Calculated properties

* Cu1 La2 Pt1 Si4 [No. 38]: r²SCAN imaginary part of the interband dielectric function at 3 eV 12, imaginary part of the interband dielectric function at 5 eV 7.8